DFT results

- C<sub>2</sub>H<sub>4</sub>/θ-TaN(0001), bare Ta termination, associative (non-dissociative) adsorption at 1.12 nm⁻²: RPBE (remark: the surface is metastable, as it has a lower form) min. d(C–Ta), adsorbate C to surface Ta 2.30 Å